{"formula": "MgSnSe₂", "sg": "P6₃mc", "xc": "DFT (LDA)", "remark": "doubtful: the differences between the cells may be largely numerical noise or rounding; without LO-TO splitting", "highest phonon wavenumber at q = 0 (without LO–TO splitting) [cm-1]": 323}
{"formula": "gallium arsenide (GaAs)", "sg": "P4₂/mnm", "case": "ε_biax = +2.4% in the (001) plane", "xc": "r²SCAN+D4", "theoretical band gap [eV]": 0.77, "measured": "unstrained GaAs (phase not stated): band gap 1.43 eV (near room temperature)"}